ScAuAl2 (space group Cmcm), (112) surface; r2SCAN+rVV10; surface energy: 1.5 J/m²
cubic perovskite KBiO3 (space group Pm-3m), (110) surface; r2SCAN+rVV10; work function: 7.0 eV
Sr3Nb2O7 (space group I4/mmm), (110) surface; DFT (r2SCAN); surface energy: 1.2 J/m²
tetragonal TiFeSr3O7 (space group I4mm, No. 107); DFT (r2SCAN) (remark: the magnetic order is undecided); largest atomic moment: 3.10 μB; magnetisation: 0.29 T; size of the spin polarisation at Fermi level: 35 %; lead of parallel spins over the best other order: 0.0 meV per magnetic atom
monoclinic PdAg2P2O7(110) surface (space group C2/c, No. 15); r2SCAN+rVV10; semilocal electron affinity: 5.64 eV; semilocal ionisation energy: 7.27 eV
hexagonal Ba3RhC3N3 (space group P63/m, No. 176); r2SCAN+rVV10; formation energy: -0.8 eV per atom
orthorhombic dihafnium nitride (space group Pnnm, No. 58), neutral N vacancy defect; DFT (r2SCAN); change of the net moment by a vacancy: 0.00 μB
rhombohedral Sn3CdCu2S8 (space group R-3m, No. 166); r2SCAN+rVV10; theoretical band gap: 0.8 eV
orthorhombic GaZnAgS3 (space group C2221, No. 20); hybrid DFT (HSE06); formation energy: -0.7 eV per atom
orthorhombic Zr4BiTe3(001) surface (space group Pmmn, No. 59); DFT (r2SCAN) (remark: on (001), next to Bi and Zr); barrier to splitting gaseous H2 in r2SCAN: 1.66 eV; transition-state energy for splitting H2 in r2SCAN: 1.66 eV
cubic Hf4BN3 (space group Pm-3m, No. 221); r2SCAN, Reuss's bound at 300 K; Reuss bulk modulus at 300 K by r2SCAN: 242.4 GPa
MgS2O7 (space group P-1); r2SCAN+rVV10; density: 2.55 g/cm³; energy above competing phases: -62 meV/atom; cohesive energy: 4.62 eV/atom
MoSb3C8N8H20F24 (space group P1); r2SCAN+rVV10; formation energy: -1.3 eV per atom
hexagonal GaMgTb(10-10) surface (space group P-62m, No. 189); DFT (r2SCAN) (remark: on the TbMgGa side of (10−10), next to Ga and Tb); barrier to splitting adsorbed H2 in r2SCAN: 0.07 eV; transition-state energy for splitting H2 in r2SCAN: -0.23 eV
BiIn3S6 (space group P21/m); r2SCAN+rVV10; bulk modulus: 39 GPa
tetragonal Cu2ThGe2 (space group I4/mmm, No. 139); DFT-PBEsol; theoretical band gap: 0.0 eV
BiGeTe3 (space group R-3); r2SCAN+D4; exfoliation energy: 14.1 meV/Å²
cubic HgCs2Te (space group Fm-3m, No. 225); r2SCANh; theoretical band gap: 2.6 eV
Ti7Co16Ge8Bi (space group Fm-3m); DFT (r2SCAN); formation energy: -0.3 eV per atom
L21 InAg2La(110) surface; RPA, on RPBE's structures; adsorption energy of OH in the RPA: -1.27 eV
tetragonal HgNa2Se2 (space group I4/mmm, No. 139); r2SCAN+rVV10; volume: 29 Å³ per atom
stannite copper zinc germanium sulfide (space group I-42m, No. 121); hybrid DFT (HSE06); complexity factor of the holes in HSE06: 1.8; hole mass in HSE06, in the lightest direction: 0.81 mₑ; hole mass in HSE06, in the heaviest direction: 0.83 mₑ; least vertical distance from the holes' band to the next, near its edge, in HSE06: 0.02 eV; assured complexity factor of the holes in HSE06: 1.8; assured density-of-states mass of the holes in HSE06: 1.21 mₑ
tetragonal Ta2BaNa2O7 (space group I4/mmm, No. 139); hybrid DFT (HSE06); theoretical least direct gap: 3.92 eV; theoretical band gap with spin-orbit coupling: 3.55 eV
hexagonal triazidoheptazine(10-11) surface (space group P63/m, No. 176); DFT (r2SCAN); ionization potential: 6.8 eV
SrCaYBiO6 (space group P-1); DFT (r2SCAN); density: 6.03 g/cm³; energy above competing phases: 4 meV/atom; cohesive energy: 5.38 eV/atom
triclinic Ti3Fe9O16 (space group P-1, No. 2); r2SCAN+U; density: 4.84 g/cm³; energy above competing phases: 10 meV/atom
orthorhombic Sb2Te2S (space group Pnma, No. 62); r2SCAN+rVV10; net magnetic moment: 0.0 μB per atom
chalcopyrite silver gallium telluride; DFT (r2SCAN); density: 5.85 g/cm³; energy above competing phases: -40 meV/atom; cohesive energy: 2.90 eV/atom [measured: density = 6.08 g/cm³ (chalcopyrite, 298 K), cohesive energy = 2.81 eV per atom (mass spectrometry)]
cubic tetracalcium trialuminate (space group I-43m, No. 217); G₀W₀@r2SCAN, before the exciton; theoretical band gap by G0W0, before the exciton: 6.75 eV
monoclinic fluorosulfuryl azide (space group Cc, No. 9); r2SCAN+rVV10; formation energy: -0.5 eV per atom
monoclinic Ca4SiN4 (space group P21/c, No. 14); DFT (r2SCAN); electronic permittivity by r2SCAN: 5.24
orthorhombic Mg2BaO3 (space group Immm, No. 71); r2SCAN, without spin-orbit coupling, over all directions; mean electron effective mass: 0.57 electron masses